Calculated properties

Q: What does r²SCAN+rVV10 give for BaAl2Te2Se2 (Cccm, No. 66)?
A: The E(VB) − E(VB−1) is 0.00 eV.

Task: estimate the r²SCAN+rVV10 result for BaSrAg2Sb2 (P-3m1, No. 164).
Answer: E(VB) − E(VB−1) 0.00 eV

Q: What does r2SCAN meta-GGA give for Na4GaCl5 (C2/m, No. 12)?
A: The E(VB) − E(VB−1) is 1.58 eV.

Task: estimate the r2SCAN meta-GGA result for Ho2ZnS4 (Pnma, No. 62).
Answer: E(VB) − E(VB−1) 0.00 eV

Task: estimate the r2SCAN meta-GGA result for Ta2FeRuAs2 (Pm, No. 6).
Answer: E(VB) − E(VB−1) 0.03 eV

Q: What does r2SCAN meta-GGA give for BaHgOsO6 (C2, No. 5)?
A: The E(VB) − E(VB−1) is 0.19 eV.

Task: estimate the r2SCAN meta-GGA result for α-BaCu2S2.
Answer: E(VB) − E(VB−1) 0.15 eV

Q: What does r²SCAN+rVV10 give for Rb2Ag2SiS4 (C2/c, No. 15)?
A: The E(VB) − E(VB−1) is 0.06 eV.

Q: What does r²SCAN+rVV10 give for C10H12N2O3S (P-1)?
A: The E(VB) − E(VB−1) is 0.01 eV.

Task: estimate the r2SCAN meta-GGA result for Rb2SeO3 (P321, No. 150).
Answer: E(VB) − E(VB−1) 0.02 eV

Task: estimate the r²SCAN+rVV10 result for CsMgAuSe2 (Cmme, No. 67).
Answer: E(VB) − E(VB−1) 0.15 eV

Q: What does r2SCAN meta-GGA give for KNa2AsO4 (Pmn21, No. 31)?
A: The E(VB) − E(VB−1) is 0.00 eV.

Task: estimate the r²SCAN+rVV10 result for RbLuS2 (R-3m, No. 166).
Answer: E(VB) − E(VB−1) 0.00 eV

Task: estimate the r2SCAN meta-GGA result for NaTeO2Br (P21/m, No. 11).
Answer: E(VB) − E(VB−1) 0.18 eV

Task: estimate the r2SCAN meta-GGA result for SrTeO4 (I41/a, No. 88).
Answer: E(VB) − E(VB−1) 0.00 eV

Q: What does r²SCAN+rVV10 give for C5H5NICl (P-1, No. 2)?
A: The E(VB) − E(VB−1) is 0.00 eV.

Q: What does r2SCAN meta-GGA give for Ca3ThZr2N6 (C2/m, No. 12)?
A: The E(VB) − E(VB−1) is 0.05 eV.

Task: estimate the r²SCAN+rVV10 result for Ag3(AsF6)I2 (C2/m, No. 12).
Answer: E(VB) − E(VB−1) 0.59 eV

Q: What does r²SCAN+rVV10 give for KP (P212121, No. 19)?
A: The E(VB) − E(VB−1) is 0.00 eV.

Task: estimate the r2SCAN meta-GGA result for K5TaO5 (C2/c).
Answer: E(VB) − E(VB−1) 0.00 eV

Q: What does r²SCAN+rVV10 give for LiSrSeBr (R-3m, No. 166)?
A: The E(VB) − E(VB−1) is 0.00 eV.

Task: estimate the r²SCAN+rVV10 result for C11H13ON4Cl (P1, No. 1).
Answer: E(VB) − E(VB−1) 0.08 eV

Task: estimate the r²SCAN+rVV10 result for BaCa2Bi2 (P-3m1, No. 164).
Answer: E(VB) − E(VB−1) 0.14 eV

Q: What does r²SCAN+rVV10 give for C14H9N3O3 (P21, No. 4)?
A: The E(VB) − E(VB−1) is 0.00 eV.

Q: What does r2SCAN meta-GGA give for BaSiO3 (P21/c, No. 14)?
A: The E(VB) − E(VB−1) is 0.00 eV.

Task: estimate the r2SCAN meta-GGA result for ZrPO4 (Cm, No. 8).
Answer: E(VB) − E(VB−1) 0.92 eV

Task: estimate the r²SCAN+rVV10 result for Ba2GeS4 (Pnma).
Answer: E(VB) − E(VB−1) 0.00 eV

Task: estimate the r2SCAN meta-GGA result for Na2TlYF8 (Pmmm, No. 47).
Answer: E(VB) − E(VB−1) 0.10 eV

Task: estimate the r²SCAN+rVV10 result for C13H13N5O (P-1).
Answer: E(VB) − E(VB−1) 0.00 eV

Task: estimate the r2SCAN meta-GGA result for BaSrYSbO6 (P222).
Answer: E(VB) − E(VB−1) 0.00 eV

Q: What does r2SCAN meta-GGA give for Li3Ca2NbO6 (C2/m)?
A: The E(VB) − E(VB−1) is 0.02 eV.

Q: What does r2SCAN meta-GGA give for CsAuI4O12 (P-1, No. 2)?
A: The E(VB) − E(VB−1) is 0.00 eV.